Calculated properties

When the reaction O-B(OMe)2* + H2O → O-B(OH)(OMe)* + MeOH (co-reactant's ligand exchange; following O-H* + B(OMe)3 → O-B(OMe)2* + MeOH; the grafted B is bonded to one O of the surface) on α-cristobalite SiO2(101) with 4.9 single silanols per nm² (1.63 nm² cell) is calculated with r²SCAN+rVV10, the vacuum-referenced highest occupied level of the unreacted slab is -7.38 eV, the E_LUMO of the slab vs. vacuum (before the step) is -1.29 eV and the Δμ_⊥ per cell (TS minus unreacted surface, positive toward vacuum) is 0.03 e Å.